First-principles data

tetragonal Y2OsPt3Si4 in P-4m2, #115 by DFT (r2SCAN) → density ρ 10.47 g/cc, nearest-neighbor distance averaged over all atoms 2.564 Å, unit-cell edge length a 4.127 Å, lattice parameter c 9.924 Å, average distance from the Os site to its 4 nearest neighbors 2.434 Å
YScZnIn in F-43m by DFT (LDA) → near-Fermi-level density of states (DOS, window half-width ≈ 0.4 eV) 0.724 states/eV per atom
yavapaiite-type SrGeP2O8 in C2/m, #12, -1.2% isotropic strain within the (001) plane by DFT-PBEsol → calculated bandgap 4.50 eV
rock-salt InSe in Fm-3m by SCAN+rVV10 → ΔEf -0.49 eV per atom [measured: InSe (phase not stated): formation enthalpy = -28 kcal/mol (298 K)]
trigonal SrPbTeO6 in P312, #149 by PBE0 → cell volume per atom 15.2 Å³ per atom
tetragonal Rb3MnCl5 in I4/mcm, #140 by HISS (remark: doubtful) → mh* (harmonic average over directions) 2.082 m_0
triclinic C4N5O3 in P-1, #2, external pressure of 4.5 GPa by HSE12 → calculated bandgap 0.00 eV
orthorhombic K2PdSe2 in Cmc21, #36 by PET-OMat-S (machine-learned potential) (remark: without LO-TO splitting) → ω_max(Γ) 227 cm-1
HfTaAg in P4/nmm by DFT-PBEsol → C33 205.8 GPa, C44 81.81 GPa, Poisson's ratio from the Hill-averaged bulk and shear moduli 0.319, vL (polycrystal) 4.075 km/s, vt (polycrystal) 2.103 km/s, Debye temperature (elastic) 265.7 K
triclinic S in P-1, #2, external pressure of 1 GPa by rev-vdW-DF2 → mh* (harmonic average over directions) 2.560 m_0
rhombohedral ordered GaAs0.4Sb0.6 in R3m, #160, +1.5% isotropic strain within the (0001) plane by DFT (r2SCAN) → strain perpendicular to the (0001) plane -0.666 %
Ta2Ru5Co in P4/mmm, -3% biaxial strain in the (100) plane by BEEF-vdW → calculated bandgap 0.00 eV
W4Ru5Ag in C2/m by PET-MAD-S 1.6 (machine-learned potential) → lowest zone-center optical phonon frequency (negative if imaginary) 61.67 cm-1
monoclinic Sr2Ti3O8 in C2/m, #12 by hybrid DFT (HSE06) → density ρ 4.301 g/cc, nearest-neighbor distance averaged over all atoms 2.002 Å, unit-cell edge length a 11.73 Å, lattice constant b 6.127 Å, lattice parameter c 5.111 Å, angle between the a and c axes of the conventional cell 110.1 °
C8H12O4 in P-1, at 6 GPa by r2SCAN+D3(BJ)-ATM → electron band mass 2.92 m_0
orthorhombic BiN2F5 in Immm, #71, -1.5% isotropic strain within the (100) plane by HSE06+D3 → maximum first-shell bond length around bismuth 2.138 Å, strain perpendicular to the (100) plane 0.102 %